crystal	space group	method	Eg (r2SCAN, no SOC) [eV]	observed
Pb2SeI2	R-3m, #166	r²SCAN	1.65	-
CsLiTiSe3	Cmcm, #63	r²SCAN	1.05	-
C13H9Cl2NO3S	P-1	r²SCAN	3.70	-
K2SiS3	P-1, #2	r²SCAN	3.26	-
RbLa(SO4)2	P2/c, #13	r²SCAN	5.44	-
Ca2MgO3	P-3m1, #164	r²SCAN	4.60	-
CaGa2P2	P63/mmc, #194	r²SCAN	0.46	-
B2 RbI	-	r²SCAN	4.28	RbI (Fm-3m): band gap 6.24 eV (from Wannier series limit, n=1 and 2 lines, optical exciton series)
Mg3Sc2UN6	C2/m, #12	r²SCAN	1.55	-
FrBrCl2	R-3m, #166	r²SCAN	2.68	-
Cs2SeI4	I4/mmm, #139	r²SCAN	1.71	-
BaMgZnV2O8	Iba2, #45	r²SCAN	3.55	-